DFT results

Within RPBE//r²SCAN+rVV10, the reaction O-Hf(NEtMe)3* + H2 → O-HfH(NEtMe)2* + HNEtMe (co-reactant's ligand exchange; following O-H* + Hf(NEtMe)4 → O-Hf(NEtMe)3* + HNEtMe; the grafted Hf is bonded to one O and one OH of the surface) on hydroxylated (101) surface of α-cristobalite SiO2, 4.9 OH nm⁻², all single silanols (surface cell area 1.63 nm²) (remark: not checked against measurements) is found to have an adsorption energy before reaction (negative if bound) of 0.03 eV, a reaction energy (from the separated reactants to the separated products) of 0.06 eV, a reaction energy (from the separated reactants to the separated products, at the best site found) of 0.06 eV, a reaction energy (from the separated reactants to the adsorbed products, before desorption) of 0.09 eV and a desorption energy of the gaseous product of -0.03 eV.

The reaction AsH3(g) → AsH2* + H* (dissociative adsorption) at the two atoms of one dimer (bare Si and bare Si) on Si(001)-(2×1) with all other surface sites capped by Br (surface cell area 2.36 nm²) was studied in HSE06-D3(BJ)//r²SCAN+rVV10 (remark: not checked against measurements), where its adsorption energy before reaction (negative if bound) equals -1.39 eV and its reaction energy (from the separated reactants to the product) equals -2.74 eV.